Bi₄SnIn₁₅ [No. 123] | r2SCAN+rVV10 | volume-normalised absorption cross-section of a small spherical particle in water over 400–700 nm: 6.2 μm²/μm³ | volume-normalised absorption cross-section of a small spherical particle in water over 700–1350 nm: 1.5 μm²/μm³